ε-molybdenum(VI) oxide, Ta incorporated on the Mo sublattice
functional: r2SCAN+rVV10 with HSE06 band edges
remark: further charges may be stable
photoluminescence linewidth at 300 K for recombination of a conduction-band electron with the defect in charge state 0: 0.67 eV